Computed values

TaSn₃Te₄S₂Se₂ [Pm, No. 6]; LDA (remark: doubtful: it includes the strain energy of another functional's geometry); formation energy -0.31 eV/atom
In₂B₅N₇ [Cm, No. 8]; r²SCAN; formation energy -0.52 eV/atom
Hf₆PdRhCo₂Cu₂Al₆ [P-6, No. 174]; MACE-MPA-0 (machine-learned potential); formation energy -0.61 eV/atom
Pt₅Ge [C2/m, No. 12]; r2SCAN+SOC (remark: doubtful: it includes the strain energy of another functional's geometry); formation energy -0.17 eV/atom
RuB [Immm, No. 71]; r²SCAN; formation energy -0.35 eV/atom
TaW₂SnS₈ [Cm, No. 8]; rVV10; formation energy -0.73 eV/atom
CoAg₃Ti₂Al₂ [C222, No. 21]; MACE-MPA-0 (machine-learned potential); formation energy -0.04 eV/atom
Pd5Au2Cu [I4/mmm]; OFR2 (remark: doubtful: it includes the strain energy of another functional's geometry); formation energy -0.07 eV/atom